Computed values

| Formula | Symmetry | experiment | Method | Remark | Result |
|---|---|---|---|---|---|
| U2Ru3Si5 | C2/c | - | DFT (r2SCAN) | - | mean Bader basin volume V_Bader of U 19.6 Å³; mean Bader basin volume V_Bader of Ru 18.3 Å³; mean Bader basin volume V_Bader of Si 14.0 Å³ |
| CsBeP | P4/nmm | - | hybrid DFT (HSE06) | - | theoretical energy gap 0.00 eV |
| KFe3(HPO4)2(H2PO4)F2 | C2/c | - | r2SCAN+U | - | T_N 15 K; mean-field ordering temperature 31 K; Weiss temperature -8.6 K; spin-wave bandwidth 6.3 meV; maximum magnon velocity 1.1 km s⁻¹; magnon velocity (minimum) 0.67 km s⁻¹ |
| La13Gd3O24 | C2 | - | DFT (r2SCAN) | - | mean Bader charge on lanthanum atoms 2.10 e; mean Bader charge on gadolinium atoms 2.12 e; mean Bader charge on oxygen atoms -1.40 e |
| Sc5Mg4Au | P4/mmm | - | DFT (r2SCAN) | - | reflectivity at 450 nm 54 %; reflectivity at 550 nm 54 %; reflectivity at 633 nm 55 %; reflectivity at 650 nm 55 % |
| CsRb4CuP2 | P6_3/mmc | - | r2SCAN+rVV10 | - | m*_DOS (electrons) 0.31 m_0; effective density of states in the conduction band at 300 K 4.3e+18 cm⁻³; energy difference between the first and second conduction bands 0.66 eV; m_h 3.0 m_0; m*_DOS,h 5.0 m_0; 300 K effective density of valence-band states N_V 2.8e+20 cm⁻³ |
| TaNb2Ru | F-43m | - | DFT (r2SCAN) | metallic, and in good metals electrons carry most of the heat | electronic contribution to the thermal conductivity at 300 K (Wiedemann–Franz law) 72 W/(m·K); ratio of bulk modulus to shear modulus 2.44; compressional wave velocity 5.45 km s⁻¹; transverse speed of sound 2.81 km s⁻¹; average sound velocity 3.14 km s⁻¹; T_D 367 K; minimal lattice thermal conductivity (k_min) 0.95 W/(m·K) |
| CsK5O2I2 | Cmmm | - | r2SCAN + SOC | - | valence-band spin splitting Δ_v 0.00 meV; valence-band spin-splitting strength α_v 0.00 eV Å; spin splitting of the conduction band 0.00 meV; CB spin-splitting coefficient α 0.00 eV Å |
| Au7Zn | Fm-3m | - | DFT (r2SCAN) | - | real part of the relative permittivity at 633 nm -13; Im(ε) at 633 nm 4.1 |
| Zr2TaAlB8 | P6/mmm | - | DFT (r2SCAN) | - | Zr 4d projected DOS at the Fermi level (states/eV per Zr atom) 0.50; Ta 5d projected DOS at the Fermi level (states/eV per Ta atom) 0.46; Al 3p projected DOS at the Fermi level (states/eV per Al atom) 0.021; B 2p projected DOS at the Fermi level (states/eV per B atom) 0.081 |
| C16H10N4 | C2 | - | r2SCAN+rVV10 | - | shear modulus G 6.4 GPa; E 16.8 GPa; ν 0.31; volumetric mass density 1.55 g/cm³; B 14.2 GPa; universal anisotropy 1.7 |
| LaCuFeO4(O2) | P1 | - | hybrid DFT (HSE06) | - | theoretical direct band gap 2.35 eV |
| ScNiZn4 | Pmma | - | DFT (r2SCAN) | - | (ρλ)_max (worst transport axis) 24.0 ×10⁻¹⁶ Ω m² |
| ZrNb3C4 | Cmmm | - | DFT (r2SCAN) | - | mean Bader basin volume V_Bader of Zr 10.8 Å³; mean Bader basin volume V_Bader of Nb 11.1 Å³; mean Bader basin volume V_Bader of C 12.3 Å³ |
| Cu2(NO3)4·5H2O | C2/c | Cu(NO3)2(H2O)2.5 (alloy, C2/c): density 2.35 g/cm³ (single crystal, direct density measurement) | r2SCAN+rVV10 | - | formation energy relative to the convex hull 0.0 meV atom⁻¹; cohesion energy 3.75 eV atom⁻¹; volumetric mass density 2.57 g/cm³ |
| Ca2Ru2GeSi | P4mm | - | DFT (r2SCAN) | metallic, and in good metals electrons carry most of the heat | ratio of bulk modulus to shear modulus 1.59; compressional wave velocity 5.03 km s⁻¹; transverse speed of sound 2.94 km s⁻¹; average sound velocity 3.26 km s⁻¹; T_D 356 K; minimal lattice thermal conductivity (k_min) 0.82 W/(m·K) |